Simulation summary

Calculations on the band of the Mg-O stretch of OH2 bonded to Mg (one mode per cell) at the reacting site before the step Mg-O-H* + HfCl4 → Mg-O-HfCl3* + HCl (earlier: MgCp2 binds at O-H and loses Cp as CpH, then H2O replaces the grafted group's Cp with OH, releasing CpH) on α-cristobalite SiO₂(101) surface with 4.9 single silanol groups per nm² (simulation cell of 1.6 nm²) with r2SCAN+rVV10 (remark: other bonds also changed, which the equation doesn't show; less sure, as it couples to atoms that were held) yield a relative contribution of the named vibration to the band of 63 %.